Computed values

SnGeBiSb3Te8 (Pm, No. 6) / r²SCAN / mixing energy relative to Ge2BiSb3Te8 and Sn2BiSb3Te8 in the Pm structure 4.839 meV/atom
Ga4N3P (P3m1), Ge substituting for P, 1 in 4 / r²SCAN (remark: doubtful: it includes the strain energy of another functional's geometry) / substitutional energy 1.32 eV
orthorhombic CdP2, neutral interstitial P (P_{i}), 24-atom supercell / HSE06+D3(BJ) (remark: doubtful) / calculated widest gap in the density of states around EF 0.770 eV / total spin magnetic moment of the cell 0.000 μB / maximum site-projected spin moment 0.000 μB; vs observed: undoped CdP2 (phase not stated): band gap = 2.02 eV
In2GaP2As (Imm2, No. 44), (010) slab, slab thickness = 18.3 Å / GGA-PBE (remark: doubtful: it includes the strain energy of another functional's geometry) / γ_surf 0.62 J m⁻²
TiWTa2Ge4Si4 (C222, No. 21) / PET-OMAD-S (machine-learned potential) / K0 165 GPa
MoW2N3 (R32, No. 155), Cl at the N position (ClN), substituted fraction x = 1/12 / GGA-PBE / substitutional energy 4.41 eV
TiSn3S8 (R-3m, No. 166), Te at the S position (TeS) (next to 2 Sn and 1 Ti), substituted fraction x = 1/16 / PET-OMat-S (machine-learned potential) / substitutional energy 0.61 eV
ZnCd3S2Se2 (Pm, No. 6) / GGA-PBE / formation energy -0.62 eV atom⁻¹
LiCoSc2 (Fm-3m, No. 225), neutral Li antisite on the Sc site (LiSc), 32-atom supercell / r²SCAN / average outward displacement of the defect's nearest neighbors -0.017 Å / largest displacement of a host atom 0.113 Å
Sn2SSe3, sheet / r²SCAN (remark: doubtful) / E_vac − E_CBM 5.18 eV
In2GaAlN4 (R3m, No. 160), (11-20) slab, slab thickness = 6.7 Å / GGA-PBEsol / E_vac − E_CBM 4.50 eV
galena (PbS) (Fm-3m, No. 225), neutral vacant S site (VS), Pb-rich environment, 32 atoms per supercell / GGA-PBE (remark: doubtful) / E_f 0.94 eV